Computed values

LDA predicts that C3Nb2Ta [Immm] (+2% biaxial (001) strain at constant perpendicular cell length) has a lowest optical phonon frequency at Γ (imaginary shown as negative) of 129.0 cm⁻¹.
PET-OMat-S (machine-learned potential) gives HfO8Ti2W [C222] a lowest optical phonon frequency at Γ (imaginary shown as negative) of -71.00 cm⁻¹.
PET-OMat-S (machine-learned potential) predicts that O5TiW [I4mm] has a lowest optical phonon frequency at Γ (imaginary shown as negative) of -177.7 cm⁻¹.
GFN1-xTB (tight binding) predicts that RuCo3Si8 [C2/m] has a lowest optical phonon frequency at Γ (imaginary shown as negative) of -42.67 cm⁻¹.
PBEsol gives Mg6As3Bi [R-3m] a lowest optical phonon frequency at Γ (imaginary shown as negative) of -56.08 cm⁻¹.
GFN1-xTB (tight binding) gives Al2AsInP2 [Imm2] a lowest optical phonon frequency at Γ (imaginary shown as negative) of 51.01 cm⁻¹.
PET-OMAD-S (machine-learned potential) predicts that ordered Cd0.125Zn0.875S0.75Te0.25 [P3m1] has a lowest optical phonon frequency at Γ (imaginary shown as negative) of 23.56 cm⁻¹.
PET-OMat-S (machine-learned potential) gives MgNa2Sn [P6_3/mmc] (-3% (0001) biaxial strain) a lowest optical phonon frequency at Γ (imaginary shown as negative) of 46.83 cm⁻¹.